Simulation summary

compound & system & method & remark & result \\
\hline
W on Ga's site with added H near the interface of amorphous Al2O3 on β-Ga2O3(-201) & 2.3 Å inside β-phase Ga$_2$O$_3$ from interface #1 & TASK & one site in one model; a metastable level in HSE06; the passivant doesn't stay bonded at the defect; its depth differs with its charge; not checked against measurements & defect transition energy (+2/+1) measured upward from the top of the β-Ga$_2$O$_3$ valence band 3.61 eV; defect transition energy (+1/0) measured upward from the top of the β-Ga$_2$O$_3$ valence band 3.03 eV \\
an O vacancy near the interface of amorphous SiO2 on β-Ga2O3(-201) & 1.0 Å into the β-Ga2O3 from interface 1 & r2SCAN & one site in one model; the same calculation in HSE06 missed its lab check & defect transition energy (+2/0) measured upward from the top of the β-Ga$_2$O$_3$ valence band 1.54 eV \\